DFT results

| crystal | space group | system | method | ionization energy [eV] |
|---|---|---|---|---|
| Ba2MgUO6 (barium magnesium uranium oxide) | Fm-3m, #225 | (100) surface plane, top layer a half layer of Ba2O2, then MgUO4, from the bulk band edges | DFT-HSE06 | 4.93 |
| C8H2Mn2O6 | R-3, #148 | (02-21) surface plane, top layer a half layer of O, then O, a half layer of O, C, H, Mn, HO, Mn, HC, O, C, C2O2, 2 C, MnC, C, O, CO, 2 C, 2 C, CO, O, C, MnC, 2 C, C2O2, C, O, HC, Mn, HO, Mn, H, C, 2 O, O, O, 2 O and C, from the bulk band edges | r²SCAN+rVV10 | 5.75 |
| CaFeF5 (calcium iron fluoride) | P21/c, #14 | (10-4) surface plane, top layer 2 F, then CaFeF, from the bulk band edges | r²SCAN+U | 8.28 |
| MgB4 (magnesium tetraboride) | Pnma, #62 | (101) surface plane, top layer B, then Mg, from the bulk band edges | DFT-r2SCAN | 2.55 |